Within r²SCAN+U, FeK₆F₁₂ (R-3) is found to have a net magnetization of 0.067 T.
ZrPt3 on CdZnTe2(001) was studied in r²SCAN with HSE06 band edges (remark: this method failed its lab check), where its electron injection barrier equals 0.91 eV and its hole injection barrier equals 0.57 eV.
Within HSE06 with spin–orbit coupling, PtGeS₃ (C2/m) is found to have an intrinsic carrier density at 900 K of 2.3e+14 cm^-3.
RaPbSi2O6 (Cmcm) (at 300 K) was studied in r2SCAN meta-GGA, where its median free path of the heat carriers equals 3.2 nm and its median relaxation time τ of the heat carriers equals 2.3 ps.